First-principles data

Hf2GaBi3 in P-4m2 (at 3 GPa) was studied in DFT (LDA), where its density of states within about 0.2 eV of the Fermi level equals 0.451 states/eV per atom.
Within DFT-PBEsol, Co4NiPd3Si4 in I-42m is found to have a net moment of 0.14 μB per atom.
Ga6As5Sb in No. 115 was studied in DFT-PBEsol, where its volume equals 23.6 Å³ per atom.
Within DFT-r2SCAN, Nb2Ba2O7 in No. 12 (+1.5% strain applied along the [010] axis) (remark: without LO-TO splitting) is found to have a top optical phonon of 891 cm⁻¹.
Within DFT-r2SCAN, RhW in No. 51 is found to have a density of 16.29 g/cm³, a mean distance to the nearest neighbour of 2.706 Å, a lattice constant a of 4.423 Å, a lattice constant b of 2.743 Å, a lattice constant c of 4.820 Å and a mean distance from the Rh site to its 12 nearest neighbours of 2.746 Å.
ordered Pt5Sn0.5Ge0.5 in No. 2 was studied in DFT-PBEsol, where its longitudinal speed of sound in a polycrystal equals 3.906 km/s, its transverse speed of sound in a polycrystal equals 1.395 km/s and its elastic Debye temperature equals 189.6 K.
AlBiPAs in No. 9 was studied in DFT-HSE06 (remark: doubtful), where its computed smallest direct gap equals 1.121 eV.
Within PET-MAD-S 1.6 (machine-learned potential), Zn3CdSSe2Te in P1 (+1.6% uniaxial strain along [001]) is found to have a volume of 24.8 Å³ per atom.